Calculated properties

Q: What does HSE06-D3//r2SCAN+rVV10 give for adsorption structure of Br2 on bare, non-hydroxylated m-ZrO2(-111) (coverage 0.75 per nm², reacted: split into Br (on Zr) and Br (on O and Zr), 1 Br-Br bond opened) (remark: not checked against measurements; other products may be lower)?
A: The reactive adsorption energy E_ads vs. gas-phase adsorbate (more negative = stronger binding) is -1.23 eV.

Q: What does r2SCAN+rVV10 give for the reaction Hf-O + HF → Hf-F + H-O of one molecule with one Hf-O bond in glassy La2Hf2O7 (at one 2.3 Å bond picked as typical, with the attacked Hf bonded to 7 O, and the leaving O to 3 Hf and 2 La at angles of 80°, 93°, 99° and 159° to the bond, in the product) (remark: a learned potential made the glass; other bonds change too; the molecule falls apart with no barrier; the attacked bond doesn't fully break)?
A: The net atomic charge on the attacked Hf (Bader) is 2.64 e, the Bader charge of the leaving oxygen is -1.37 e, the net Bader charge on the reacting molecule's F is -0.80 e and the partial charge (Bader) on the transferred H is 0.62 e.

Task: estimate the r2SCAN+rVV10 result for a metal–ferroelectric–metal stack (P4mm PbZr0.5Ti0.5O3 (001) film, RhAl (001) electrodes with Rh termination, short-circuited) (16 cation planes thick, ending in (Zr,Ti)O2 below and PbO above, ordered alloy, CsCl-type RhAl strained to fit the film, abrupt single-domain model, at the bottom electrode) (remark: this method missed its lab check; the electrode is strained by up to 5.2%; a band edge is near the Fermi level in r2SCAN+rVV10, so carriers may spill into the film; includes any change in the interface's bonding).
Answer: switching-induced shift of the electron injection barrier (P away from minus toward the electrode) 1.54 eV and effective screening length λ_eff 0.091 Å

Q: What does DD-PBE0 on HSE06 geometries give for an yttrium vacancy adjacent to a nitrogen substitutional on oxygen in cubic O3Y2 (charge +1, spin 1/2, on the Y site with 6 O at a mean 2.28 Å, about C1 symmetry, nucleus: O with 4 Y at 2.23 to 2.33 Å, 3.14 Å from the atom with the most spin)?
A: The ¹⁷O isotropic hyperfine coupling constant is -1.91 MHz, the A_dip(¹⁷O) (A∥ = A_iso + 2A_dip) is -1.13 MHz, the oxygen-17 quadrupole coupling constant (QCC) is -0.64 MHz and the Voronoi atomic spin population ρ is 0.006 electrons.

Q: What does HSE06-D3(BJ)//r2SCAN+rVV10 give for the etch step (*Ge)SiBr3 + Br(g) → *Ge• + SiBr4(g) (Br• breaking the last Si-Ge back bond, from the Si side) on Ge(111) with one H bonded to every outermost Ge atom (1.25 nm² surface cell) (remark: this method missed its lab check on barriers; a barrierless path may exist; its electronic state is in doubt; semilocal DFT tends to lower or remove radicals' barriers; the gas has taken charge in one state, which semilocal DFT tends to put too low)?
A: The intrinsic barrier from the adsorbed state is 0.30 eV.

Task: estimate the r2SCAN meta-GGA result for heavily doped InSb (F-43m) with 3.12% substitution of In by Ge ([Ge] = 4.5×10²⁰ cm⁻³) (r2SCAN+rVV10 cell dimensions of the dopant-free crystal, periodic dopants in the neutral charge state, local point group -43m) (remark: not checked against measurements).
Answer: average bond length around Ge 2.730 Å, off-centre displacement of germanium 0.00 Å and mean undoped-host bond length at the substitution site 2.824 Å

Q: What does r2SCAN+rVV10 give for a surface O atom (bonded to 2 Ti, and to Hf of the adsorbate; 1.3 Å below the adsorbate-free surface's top heavy atom; one of 2 alike) beside intact adsorbed HfBr4 on TiO2(001) (anatase, hydroxylated, terminal OH at 4.7 nm⁻²) (surface coverage 0.78 nm⁻²) (remark: the real surface's full reconstruction is left out)?
A: The O-Ti bond length (min) is 1.85 Å, the longest O–Ti bond length is 2.04 Å and the length of the O-Hf bond to the adsorbed species is 2.08 Å.

Task: estimate the HSE06 hybrid DFT result for an aluminum vacancy adjacent to a magnesium substitutional on aluminum in theta-Al2O3 (charge -1, spin 3/2, on the Al site with 4 O at a mean 1.77 Å and the Al site with 6 O at a mean 1.93 Å, about Cs symmetry, nucleus: Al with 6 O at 1.85 to 1.95 Å, part of the defect, 3.6 Å from the atom with the most spin) (remark: the ground state is unsure).
Answer: ²⁷Al CQ 3.36 MHz, η 0.66, Voronoi atomic spin population ρ -0.002 electrons, integrated s spin density inside the atomic PAW sphere -0.001 electrons and local p-channel spin population (PAW-sphere projection) -0.002 electrons

Task: estimate the r2SCAN-D4//ωB97X-D3(BJ) result for the product complex of the gas-phase abstraction WH2Cp2 + F → WHCp2 + HF (total electron spin 1/2) (remark: not checked against measurements; strong spin-orbit coupling is left out).
Answer: H(298 K) − ΣH(free reactants, 298 K) -297.7 kJ/mol

Task: estimate the HSE06 on r2SCAN geometries result for interstitial Li at the Si core of the basal 90° Shockley partial in SiC (P63mc) (4H polytype, Burgers vector 1/3⟨1-100⟩, line along ⟨11-20⟩, glide plane (0001), core structure: glide set, with the double-period reconstruction, one defect per 12.3 Å of line) (remark: the same calculation in r2SCAN missed its lab check in Si).
Answer: segregation energy to the dislocation for charge state +1, sign chosen so that positive means attraction 0.52 eV

Task: estimate the HSE06 hybrid DFT result for Ir on Al's site in AlSb (F-43m).
Answer: nearest-neighbor Ir-Sb distance (charge state 0) 2.55 Å, off-center displacement of Ir (charge state 0) 0.25 Å, nearest-neighbor Ir-Sb distance (charge state -1) 2.56 Å, off-center displacement of Ir (charge state -1) 0.22 Å, nearest-neighbor Ir-Sb distance (charge state -2) 2.55 Å and off-center displacement of Ir (charge state -2) 0.23 Å

Q: What does HSE06 on r2SCAN geometries give for an additional nickel atom in the amorphous Zr2Al2O7 matrix (defect charge +3, EF at mid-gap, mean over cells (lowest-energy site in each)) (remark: not checked against measurements; a learned potential made the glass)?
A: The solution energy relative to a free nickel atom is -1.70 eV.

Task: estimate the HSE06 on r2SCAN geometries result for a Zn atom (bonded to 4 O at 1.94 to 2.14 Å) (the lower in coupling of 2 such) in amorphous Ga-Zn oxide (Ga:Zn = 1:1) (defect-free, quenched sample 4) (remark: such values missed their lab check; a learned potential made the glass).
Answer: electric quadrupole interaction constant C_Q(⁶⁷Zn) 18.4 MHz

Q: What does r2SCAN ΔSCF give for a nitrogen substitutional on oxygen adjacent to a hafnium substitutional on lanthanum in hexagonal La2O3 (No. 164) (charge 0, on the O site with 4 La at 2.37 to 2.45 Å, atom: O with 1 Hf at 2.02 Å and 3 La at 2.47 to 2.65 Å, 2.0 Å from the defect) (remark: such values missed their lab check)?
A: The O 1s BE shift referenced to the same crystallographic site in the pristine host is 0.52 eV, the O 1s binding energy minus its site-averaged value in the defect-free lattice is 0.65 eV, the O 1s initial-state CLS vs. the equivalent site in defect-free bulk is 0.45 eV and the final-state contribution to the O 1s core-level shift relative to the same site in the perfect crystal is 0.07 eV.

Q: What does r2SCAN meta-GGA give for Mo3Si (Pm-3n) (Cr3Si-type structure, in tension along [111], other stresses relaxed)?
A: The transverse strain perpendicular to the loading direction and to [1-10] at 1% tensile strain is -0.3 %, the transverse strain perpendicular to the loading direction and to [1-10] at 2.5% tensile strain is -0.7 %, the transverse strain perpendicular to the loading direction and to [1-10] at 5% tensile strain is -1.4 %, the transverse strain perpendicular to the loading direction and to [1-10] at 7.5% tensile strain is -2.1 %, the transverse strain perpendicular to the loading direction and to [1-10] at 10% tensile strain is -2.7 % and the transverse strain perpendicular to the loading direction and to [1-10] at 12.5% tensile strain is -3.3 %.

Q: What does r2SCAN+rVV10//rev-vdW-DF2 give for gaseous Ga2(C5H4N)2(Me)4 in the saturated vapor over solid Ga2(C5H4N)2(Me)4 (C5H4N has SMILES [c-]1ccccn1) (molecular crystal, sp. gr. C2/c, Z_prim = 4, one ordered configuration of the disordered crystal) (remark: the same calculation in rev-vdW-DF2 missed its lab check on differences between like compounds; melting and decomposition are ignored)?
A: The mole fraction in the saturated vapor at a total pressure of 1 Torr is 1.